Computed values

Q: What does DD-PBE0 on HSE06 geometries give for a N–P defect pair (N_O–P_Si) in zircon (ZrSiO4) (charge +1, spin 1/2, about Cs symmetry, nucleus: Zr with 7 O at 2.12 to 2.42 Å and 1 N at 2.33 Å, 2.33 Å from the atom with the most spin) (remark: the isotropic part lacks core polarization)?
A: The axial ⁹¹Zr hyperfine coupling b (A∥ = a + 2b) is 0.46 MHz.

Q: What does rev-vdW-DF2 give for an ordered monolayer of the thiol C6H5F9S (R-SH → RS* + H*, R = 1H,1H,2H,2H-perfluorohexyl, H* on a surface anion) on clean rutile SnO2 (110) surface (1.86 molecules per nm², 2 per cell) (remark: sensitive to the slab's thickness)?
A: The number of gauche bonds in the tails is 0 per cell, the mean number of bonds to the surface is 1 per molecule and the mean bond length from the molecule's S to the surface's Sn is 2.50 Å.

Q: What does HISS give for O interstitial near the SiO2–Si(111) interface (2.9 Å into the amorphous SiO2 from interface 1, bonded to 1 O + 1 Si at charge 0, bonded to 2 Si at charge -2) (remark: one site in one model; includes a wider rearrangement of the stack; the same calculation in HSE06 missed its lab check)?
A: The effective correlation energy U (charge -1) is -0.73 eV.

Task: estimate the DD-r²SCAN result for a C–vacancy defect pair (C_O–Va_O) in low quartz (silicon dioxide) (net spin 0 μB at charge +2 and 1 μB at charge +1) (remark: an unsure charge correction; such values missed their lab check).
Answer: vertical emission energy if radiative (electron capture at charge +2) 6.63 eV, vertical photoionization energy (electron release from charge +1) 9.27 eV, vertical emission energy if radiative (hole capture at charge +1) 1.31 eV and vertical photoionization energy (hole release from charge +2) 3.95 eV

Q: What does DD-PBE0 on HSE06 geometries give for a Li–Li defect pair (Li_Mg–Li_Mg) in magnesia (MgO) (charge 0, spin 1, about D2h symmetry, nucleus: O with 6 Mg at 2.10 to 2.17 Å, 2.77 Å from the atom with the most spin, mean of 2 alike) (remark: HSE06, which gave the structure, may spread the hole too far)?
A: The isotropic ¹⁷O hyperfine coupling a is -7.52 MHz, the axial ¹⁷O hyperfine coupling b (A∥ = a + 2b) is -8.45 MHz, the quadrupole coupling eQVzz/h of ¹⁷O is -2.12 MHz and the net spin on the atom (in its Voronoi cell) is 0.097 electrons.

Task: estimate the ωB97M-V/SMD//B3LYP-D4 result for the intermediate of H2O2-mediated oxidation of the Si–Ge bond of Si(OH)3–Ge(GeH3)3, a cluster model of SiGe, in water (3 further explicit waters, etchant at 1 mol/L, multistep oxidation; at this point: adduct).
Answer: Si-Ge Wiberg bond order (bond to the leaving group) 0.78, intrinsic atomic orbital charge on the central Si 1.59 e and intrinsic atomic orbital charge on the leaving Ge -0.23 e

Q: What does ωB97M-V//ωB97X-D3(BJ) give for the gas-phase protolysis MoH2(EtCp)2 + HCl → MoH(EtCp)2Cl + H2 (remark: this method missed its lab check on activation energies)?
A: The activation enthalpy at 298 K (from separated reactants, singlet path) is 103.5 kJ/mol.

Q: What does PBEsol give for a Mg–N defect pair (Mg_B–N_B) in hexagonal boron nitride (at the measured lattice, charge +2, C1 symmetry, atom: the defect's N, with 3 N as neighbours)?
A: The single-atom (Einstein) wavenumber (stiffest axis, with all other atoms held) is 1186 cm-1.

Task: estimate the RPBE result for Mo diffusion along the coincidence interface of Rh(111) with O-terminated α-quartz SiO2(0001) (matched at 13:4 surface cells, rotated by 13.9°, SiO2 strained by -1.5% and -1.5%) (remark: the same calculation in r2SCAN missed its lab check; an idealized interface).
Answer: energy of the substitutional Mo above the most stable state of Mo there 0.31 eV and energy of the pair of substitutional Mo and a vacancy on Rh sites above the most stable state of Mo there 0.00 eV

Task: estimate the HSE06 ΔSCF on r²SCAN geometries result for a Si–vacancy defect pair (Si_Al–Va_Al) in aluminum arsenide (AlAs) (charge -2, atom: Si with 4 As at 2.33 to 2.42 Å, part of the defect) (remark: such values missed their lab check; one k-point can split like atoms by about 0.3 eV; the frozen core may make Si's shifts 10 to 20% too large).
Answer: core-level Si 2p binding-energy shift (relative to Si on Al's site at charge +1) -1.10 eV

Task: estimate the HSE06 on r²SCAN geometries result for a Zn atom (neighbours O at 1.94, 2.02, 2.18 and 2.22 Å; nearest metal Zn at 2.78 Å; 3.61 Å from the defect) at an O vacancy holding one H (charge 0; as H on metal; the missing O was bonded to 1 Ga and 3 Zn; nearest metals Zn at 1.7 Å, Zn at 2.0 Å, Ga at 2.2 Å, Zn at 2.7 Å and Zn at 3.0 Å) in amorphous Ga-Zn-O with Ga:Zn = 1:1 (remark: not checked against measurements; a learned potential made the glass; it may ionize in a larger cell; the isotropic part lacks core polarization; this form is never the stable one in HSE06).
Answer: isotropic ⁶⁷Zn hyperfine coupling 326 MHz, principal ⁶⁷Zn hyperfine value (smallest in size) 316 MHz, principal ⁶⁷Zn hyperfine value (middle in size) 320 MHz and principal ⁶⁷Zn hyperfine value (largest in size) 342 MHz

Q: What does HSE06 on r²SCAN geometries give for an O atom (bonded to 2 Ga and 1 Zn at 1.81 to 1.92 Å) in amorphous In-Ga-Zn-O (In:Ga:Zn = 1:1:2) (defect-free, quenched sample 8) (remark: such values missed their lab check; a learned potential made the glass)?
A: The quadrupole coupling C_Q of ¹⁷O is 3.72 MHz.

Q: What does RPBE//r²SCAN+rVV10 give for a neutral S atom on Ge's site in Ge(110) surface covered with adsorbed hydrogen (1.36 nm² cell) (remark: r2SCAN+rVV10 missed its lab check; includes a rearrangement of the surface)?
A: The segregation energy from the sixth atomic layer to the top atomic layer (negative if favourable) is -0.99 eV, the segregation energy from the sixth atomic layer to the second atomic layer (negative if favourable) is -0.70 eV and the segregation energy from the sixth atomic layer to the third atomic layer (negative if favourable) is -0.17 eV.

Q: What does r2SCAN give for a C dangling-bond centre (C adatom, hollow site, three Si neighbours) near the SiO2 interface of polar-face 4H-SiC, model 3 (0.5 Å into the amorphous SiO2 from interface 1, the Si face, (0001), of 4H-SiC against SiO2, total charge 0, reaction: C• + H2 → C-H + H) (remark: one path at one site in one model; the reactants have a lower arrangement; the products have a lower arrangement; only H's modes are counted; the same calculation in HSE06 missed its lab check)?
A: The zero-point correction to the forward barrier (with hydrogen) is -0.121 eV, the zero-point correction to the forward barrier (with deuterium) is -0.086 eV, the zero-point correction to the reverse barrier (with hydrogen) is -0.070 eV, the zero-point correction to the reverse barrier (with deuterium) is -0.050 eV, the zero-point correction to the reaction energy (with hydrogen) is -0.051 eV and the zero-point correction to the reaction energy (with deuterium) is -0.036 eV.

Task: estimate the RPBE ΔSCF on r²SCAN+rVV10 geometries result for a surface Ta atom (bonded to H and 3 N; level with the adsorbate-free surface's top heavy atom; one of 2 alike) beside reacted hexafluoroacetylacetone (enol) (split into C5HF6O2 (on Ta) and H (on Ta)) on bare θ-TaN(0001), ending in Ta (coverage 1.12 per nm²) (remark: its lab check passed, but had no case like this; the surface is metastable, as it has a lower form; other products may be lower).
Answer: core-level Ta 4f7/2 binding-energy shift (relative to the substrate's own line) -0.62 eV

Task: estimate the r2SCAN result for substitutional Zn on the Rh site at the Σ3 (111)[1-10] symmetric tilt grain boundary of CsCl-type RhAl (one solute atom per 0.61 nm²) (remark: not checked against measurements; the fracture surfaces are metastable).
Answer: Rice-Wang change in the work of separation per solute atom (negative if embrittling) (solute at its most stable site on either fracture surface) -1.22 eV, change in the work of separation per area (solute at its most stable site on either fracture surface) -0.32 J/m² and free-surface segregation energy from a substitutional site in bulk RhAl (negative if bound) (solute at its most stable site on either fracture surface) -2.54 eV

Task: estimate the BEEF-vdW on rev-vdW-DF2 geometries result for an ordered monolayer of the phosphonic acid C12H24F3O3P (R-PO(OH)2 → RPO3H* + H*, R = 12,12,12-trifluorododecyl, H* on a surface anion) on clean rutile TiO2 (110) surface (3.49 molecules per nm², 2 per cell) (remark: this kind of calculation missed its lab check; sensitive to the slab's thickness; such changes were mostly too negative; protons moved, so the layer isn't quite the equation's product).
Answer: change in work function on coating (the step in the vacuum level, with no band bending) -0.46 eV

Task: estimate the HSE06 on r²SCAN geometries result for an O atom (bonded to 3 In; 2.70 Å from the defect) at interstitial H (charge +1; as a hydroxyl; nearest metals In at 2.6 Å, In at 2.8 Å, In at 2.9 Å, In at 2.9 Å and In at 3.1 Å) in amorphous In-Zn-O with In:Zn = 5:1 (remark: such values missed their lab check; a learned potential made the glass).
Answer: quadrupole coupling C_Q of ¹⁷O 3.96 MHz

Task: estimate the r²SCAN+rVV10 result for HCl-adsorbed Cu2O(111) (surface density 9.7 HCl nm⁻², no preadsorbed species) (1.24 nm² cell) (remark: a rebuilt layer, which a real surface needn't reach; from a provisional projection).
Answer: mean ICOHP of the intact back bonds to Cu, O before the modification (surface Cu bonded to 1 Cl of the added atoms) -1.39 eV and mean ICOHP of the intact back bonds to Cu, O after the modification (surface Cu bonded to 1 Cl of the added atoms) -1.27 eV

Task: estimate the r2SCAN result for indium segregated at the Mo(110)∥Ru(0001) coincidence interface (substituting on the most open Mo site, one solute atom per 1.05 nm², matched at 15:16 surface cells, rotated by 24.7°, Ru strained by 3% and 0.9%) (remark: not checked against measurements; an idealized interface, with no sites tried inside the Ru).
Answer: segregation energy from a substitutional site in bulk Mo (negative if bound) -0.40 eV

Q: What does r²SCAN+rVV10//rev-vdW-DF2 give for CH2CHCH2-covered Ir(100) (1.19 nm² cell) (remark: at best metastable in rev-vdW-DF2; a forced packing, past saturation)?
A: The mean formation energy per adsorbate (5.9 per nm², against CH4(g) and H2(g)) is 2.40 eV.

Task: estimate the HSE06 result for a Sn dopant on an Al site in cubic ordered AlSb0.75As0.25 (space group P-43m) (an ordered alloy, with the pure elements as reservoirs) (remark: not checked against measurements).
Answer: formation energy with Fermi level in mid gap 0.94 eV, most stable charge with Fermi level in mid gap 1 e and formation energy with Fermi level at valence band top (charge +1) 0.22 eV

Q: What does ωB97M-V//ωB97X-D3(BJ) give for an intermediate of the gas-phase reaction CoCp(CO)2 + Si(OCH3)(OSiH3)3 → Co(CH3O)(CO)2 + Si(OSiH3)3(cyclo[CHCHCHCHCH]) (singlet, with both the old and the new bonds; second reactant: a molecular model of a methoxy group; surface modeled: silica) (remark: not checked against measurements)?
A: The enthalpy at 298 K relative to the separated reactants is 178.0 kJ/mol.

Task: estimate the LAK with a full core hole on r²SCAN geometries result for an O atom (of a hydroxyl; neighbours Ga at 2.01 Å (which has 5 O), Zn at 2.14 Å (4 O), In at 2.33 Å (6 O); H at 0.985 Å; 0.98 Å from the defect) at interstitial H (charge +1; as a hydroxyl; nearest metals Ga at 2.5 Å, Zn at 2.7 Å, In at 2.8 Å, Ga at 3.4 Å and Ga at 3.4 Å) in amorphous In-Ga-Zn-O (In:Ga:Zn = 1:3:2) (1 eV broadening, energy scale calibrated to ZnO's measured peak) (remark: not checked against measurements; a learned potential made the glass).
Answer: peak cross-section of the O K-edge absorption (the only peak) 1.48 Mb